Ga1 Pt1 Te4 (space group C2/m, #12) by r2SCAN+rVV10 -> E_exf per unit area 30.4 meV/Å^2, E_exfol/atom 143 meV per atom, exfoliation energy of the unrelaxed monolayer 42.1 meV/Å^2, exfoliation energy from a more stable stacking 33.0 meV/Å^2, monolayer density of states at the Fermi level 0.28 per eV per atom
In1 O3 Y1 (space group P6₃cm, #185) by r2SCAN with HSE06 band edges -> p-type pinning level above the valence band edge 0.97 eV, n-type pinning energy below the conduction band minimum -0.86 eV